First-principles data

| formula | space group | case | theory | remark | result |
|---|---|---|---|---|---|
| Y2Rh3PdIn2 | P3m1 | neutral Pd-on-Rh antisite (next to 3 In, 1 Pd, 3 Rh and 4 Y), 32-atom cell | DFT (r2SCAN) | - | DOS near EF (about ±0.4 eV) 0.559 states/eV per atom |
| NbTa2VC4 | R3m | (11-20) slab, 7.7 Å slab | HISS | doubtful: it includes the strain energy of another functional's geometry | E_surf 3.50 J m⁻² |
| Co4Ir3 | R-3m | (11-20) slab, 6.6 Å slab | r²SCAN+rVV10 | - | E_surf 2.96 J m⁻² |
| Bi4SnSc5 | I4/m | Pb replacing Bi (Pb_Bi), substituted fraction x = 1/12 | r²SCAN+SOC | doubtful: it includes the strain energy of another functional's geometry | substitution energy 0.93 eV |